[PET-OMat-S (machine-learned potential)] orthorhombic Nb2HfP in Cmcm, no. 63, (010) surface plane, slab thickness = 4.9 Å: surface energy = 2.17 J/m²
[r2SCAN] tetragonal Pt2IrNb3 in P4/mmm, no. 123, (101) surface plane, slab thickness = 8.2 Å: surface energy = 2.76 J/m²
[HSE06] Sn2Ge3Se4Te in Cm, (010) surface, 4.1 Å film: surface energy = 0.15 J/m²
[r2SCAN] tetragonal Al2ZnW in I-4m2, no. 119, (100) surface plane, slab thickness = 3.7 Å: surface energy = 2.29 J/m²
[HSE06] orthorhombic CuAsSe2 in Pna21, no. 33, (100) surface plane, slab thickness = 7.6 Å: surface energy = 0.09 J/m²
[TM] tetragonal RuCr3 in P4/mmm, no. 123, (110) surface plane, slab thickness = 8.0 Å (remark: doubtful: it includes the strain energy of another functional's geometry): surface energy = 3.27 J/m²
[LDA] tetragonal HfBa2Se4 in I4/mmm, no. 139, (100) surface plane, slab thickness = 12.8 Å (remark: doubtful: it includes the strain energy of another functional's geometry): surface energy = 0.50 J/m²
[TM] tetragonal ZnRh2Mo in P4/mmm, no. 123, (110) surface plane, slab thickness = 5.9 Å (remark: doubtful: it includes the strain energy of another functional's geometry): surface energy = 2.88 J/m²
[HSE06] rhombohedral Sn4GeTe5 in R-3m, no. 166, (11-20) surface plane, slab thickness = 4.4 Å (remark: doubtful: it includes the strain energy of another functional's geometry): surface energy = 0.14 J/m²
[PBEsol] trigonal SnAuNiSb in P3m1, no. 156, (11-20) surface plane, slab thickness = 10.3 Å: surface energy = 0.93 J/m²
[MS-B86bl] hexagonal AlAuNb in P-6m2, no. 187, (11-20) surface plane, slab thickness = 13.1 Å (remark: doubtful: it includes the strain energy of another functional's geometry): surface energy = 1.75 J/m²
[r2SCAN] Li3Ba2TaN4 in C2/c, (001) surface, 9.6 Å film: surface energy = 0.86 J/m²
[HSE06] rhombohedral PtKF6 in R-3m, no. 166, (11-20) surface plane, slab thickness = 7.6 Å (remark: doubtful: it includes the strain energy of another functional's geometry): surface energy = 0.01 J/m²
[PBEsol] KCuS in Pnma, (001) surface, 15.5 Å film: surface energy = 0.34 J/m²
[PBEsol] tetragonal AuRhNb in I4mm, no. 107, (110) surface plane, slab thickness = 4.7 Å: surface energy = 1.72 J/m²
[PBEsol] orthorhombic Ni3Y2B6 in Cmmm, no. 65, (010) surface plane, slab thickness = 12.9 Å: surface energy = 3.04 J/m²
[BEEF-vdW] Y4CoPd in C2/c, (001) surface, 10.2 Å film (remark: doubtful: it includes the strain energy of another functional's geometry): surface energy = 1.11 J/m²
[HSE06] tetragonal Pt4CaGe2 in P42/mnm, no. 136, (001) surface plane, slab thickness = 3.9 Å (remark: doubtful: it includes the strain energy of another functional's geometry): surface energy = 1.34 J/m²
[PET-MAD-S 1.6 (machine-learned potential)] PtAu4Cu5 in P4/mmm, (101) surface, 11.0 Å film: surface energy = 1.42 J/m²
[PBEsol] PtB in P-3m1, (10-10) surface, 13.3 Å film: surface energy = 1.78 J/m²
[r2SCAN+SOC] orthorhombic GaIn2Ba in Amm2, no. 38, (010) surface plane, slab thickness = 12.6 Å (remark: doubtful: it includes the strain energy of another functional's geometry): surface energy = 0.47 J/m²
[PBEsol+SOC] tetragonal NiCo3Mn4 in P4/mmm, no. 123, (110) surface plane, slab thickness = 4.0 Å (remark: doubtful: it includes the strain energy of another functional's geometry): surface energy = 2.81 J/m²
[HISS] trigonal Sn2HfSc3C2 in P3m1, no. 156, (11-20) surface plane, slab thickness = 8.3 Å (remark: doubtful: it includes the strain energy of another functional's geometry): surface energy = 1.86 J/m²
[PBEsol] tetragonal CaSrO2 in P4/mmm, no. 123, (110) surface plane, slab thickness = 17.4 Å: surface energy = 0.56 J/m²
[r2SCAN] orthorhombic AuKSe in Cmcm, no. 63, (010) surface plane, slab thickness = 8.1 Å: surface energy = 0.23 J/m²
[PET-OMat-S (machine-learned potential)] monoclinic Ga4InAs5 in Cm, no. 8, (010) surface plane, slab thickness = 6.1 Å: surface energy = 0.54 J/m²
[PBEsol] tetragonal ZnAcAsO in P4/nmm, no. 129, (101) surface plane, slab thickness = 11.3 Å: surface energy = 0.83 J/m²
[vdW-DF-cx] tetragonal Ru5Zr4Sc in P4/mmm, no. 123, (110) surface plane, slab thickness = 9.1 Å (remark: doubtful: it includes the strain energy of another functional's geometry): surface energy = 2.64 J/m²
[SevenNet-l3i5 (machine-learned potential)] rhombohedral AlCu3Ni in R3m, no. 160, (11-20) surface plane, slab thickness = 5.2 Å: surface energy = 1.64 J/m²
[r2SCAN] rhombohedral Al2CuAu4Mg in R-3m, no. 166, (10-10) surface plane, slab thickness = 5.1 Å (remark: doubtful: the cells may differ in a second way, such as a distortion that only some of them made, so their differences needn't come from the stated change): surface energy = 0.79 J/m²
[r2SCAN+rVV10] rhombohedral Cu5AgNi in R3m, no. 160, (11-20) surface plane, slab thickness = 3.9 Å (remark: doubtful: it includes the strain energy of another functional's geometry): surface energy = 1.89 J/m²
[EAM (force field)] TaAu5 in C2/m, (100) surface, 11.9 Å film: surface energy = 0.72 J/m²